Calculated properties

Task: estimate the r²SCAN result for LaGaSe2 (R-3m).
Answer: bulk modulus K 37 GPa

Task: estimate the PBE0 result for KZrF₅ (P1̄, triclinic).
Answer: static dielectric constant κ 10.6

Task: estimate the r²SCAN result for CaAl₄O₇ (C2/c, monoclinic).
Answer: r2SCAN-BTE phonon thermal conductivity at 300 K, maximised over all directions 12.18 W/m-K

Task: estimate the r²SCAN result for ScTi₅N₆ (1 0 1̄) (C2/m, monoclinic).
Answer: γ_surf 1.48 J/m²

Task: estimate the PBEsol, with HSE06's band energies result for β-InSe.
Answer: share of electron resistivity from LA and TA phonon scattering (nearest 5%) 5 %, electron momentum relaxation time 84 fs, μn from full matrix elements, maximum over axes 1600 cm² V⁻¹ s⁻¹, magnitude of the thermoelectric power α for electron doping of 10¹⁸ cm⁻³ within that model 210 μV K⁻¹, conduction-band density-of-states mass from the HSE06 band structure 0.12 m0 and basal-plane electron mobility 900 cm² V⁻¹ s⁻¹

Q: What does rev-vdW-DF2 give for CuSb (P6₃/mmc, hexagonal)?
A: The total magnetic moment per atom is 0.00 μB/atom.

Q: What does HSE give for chalcopyrite-type ZnSiP₂ (temperature: 300)?
A: The largest eigenvalue of the κl tensor at 300 K (HSE06 + BTE) is 28.05 W/m-K, the directionally averaged lattice thermal conductivity κL of the isotopically pure crystal at 300 K from the HSE06 phonon BTE is 28.46 W/m-K, the HSE06-BTE ratio of four-phonon to total scattering for heat-conducting modes at T = 300 K is 6.0 %, the Λ50 at 300 K (phonon BTE, HSE06) is 519.6 nm, the κL along a at 300 K (HSE06, BTE) is 27.17 W/m-K and the bb component of the lattice thermal conductivity tensor at 300 K (BTE with HSE06 force constants) is 27.17 W/m-K.

Task: estimate the r²SCAN+U+rVV10 result for NbVO₅ (P4/n, tetragonal).
Answer: κph,a (300 K, r2SCAN+U BTE) 6.36 W/m-K, r2SCAN+U phonon thermal conductivity in the b direction at 300 K from the Boltzmann transport equation 6.36 W/m-K, r²SCAN+U Boltzmann transport lattice thermal conductivity κ_lat along [001] at 300 K 3.98 W/m-K, Γ_4ph/Γ_total of heat-carrying phonons at 300 K (r2SCAN+U, BTE) 8.3 %, Λ50 (r2SCAN+U phonon BTE, 300 K) 23.4 nm and orientation-averaged κph at 300 K with all elements monoisotopic (Boltzmann transport, r2SCAN with a Hubbard U correction) 5.58 W/m-K

Q: What does r²SCAN give for MnRhZn₆ (Fm3̄m, cubic)?
A: The total magnetic moment per atom is 0.00 μB/atom.

Q: What does r²SCAN give for ScO2 (C2/m)?
A: The V/N is 10.5 Å³/atom.

Task: estimate the r²SCAN+rVV10 result for tetragonal SrBi₂Ta₂O₉ (1 0 5) (remark: perhaps lowered by a distortion).
Answer: γ_surf 1.42 J/m²

Task: estimate the GGA-PBEsol result for Sc₇Al₃ (1 0 1) (Immm, orthorhombic).
Answer: γ_surf 1.48 J/m²

Q: What does r²SCAN+rVV10 give for CeTh₃O₈ (R3̄m, rhombohedral)?
A: The density is 9.37 g/cc, the E_hull (compound itself excluded from the hull) is 6 meV/atom and the cohesive energy per atom is 7.97 eV/atom.

Q: What does r²SCAN give for Ho₆NpO₁₂ (R3̄, rhombohedral)?
A: The formation energy from the elements is -3.84 eV/atom.

Q: What does Boltzmann equation in r²SCAN+rVV10 give for BaCuCl₃ (P2₁/c, monoclinic)?
A: The mean ratio of phonon line width to phonon frequency at 300 K (DFT-BTE, r2SCAN) is 9.70 %.

Task: estimate the r²SCAN result for Ca2BN (Pnma).
Answer: formation energy from the elements -0.81 eV/atom

Task: estimate the r²SCAN result for Ti₃ON (C2/m, monoclinic).
Answer: total magnetic moment per atom 0.00 μB/atom

Q: What does r²SCAN+rVV10 give for NdAl₂Ge₂ (101̄1) (P3̄m1, trigonal)?
A: The γ_surf is 0.91 J/m².

Q: What does r²SCAN+rVV10 give for BaBi₂O₄ (C2/m, monoclinic)?
A: The r2SCAN-BTE phonon thermal conductivity at 300 K, maximised over all directions is 5.07 W/m-K.

Q: What does r²SCAN with the gap of HSE06, with independent particles give for Mg₃WO₆ (P2₁/c, monoclinic)?
A: The maximum refractive index over all polarization directions at a wavelength of 633 nm is 2.12.

Q: What does vdW-DF-cx give for Y2N (P-3m1)?
A: The V/N is 20.6 Å³/atom.

Task: estimate the r²SCAN result for AgSbTeO6 (P-31c).
Answer: κ_lat along the a axis at 300 K from the phonon Boltzmann equation in r2SCAN 5.67 W/m-K, κ_lat,b (300 K, BTE, r2SCAN) 5.67 W/m-K, κL,c(300 K) from DFT (r2SCAN) + phonon BTE 1.11 W/m-K, mean free path above which phonons carry half of the heat at 300 K (Boltzmann transport, r²SCAN) 7.8 nm, isotopically pure average lattice thermal conductivity at 300 K (r2SCAN, BTE) 4.20 W/m-K and τ_4ph⁻¹/τ_tot⁻¹ for heat-carrying modes (r2SCAN-BTE, T = 300 K) 17.8 %

Task: estimate the r²SCAN result for Pb₂WO₅ (1 1 1̄) (C2/m, monoclinic).
Answer: γ_surf 0.29 J/m²

Task: estimate the r²SCAN result for CuPdF₄ (2 2 1̄) (C2/m, monoclinic).
Answer: γ_surf 0.69 J/m²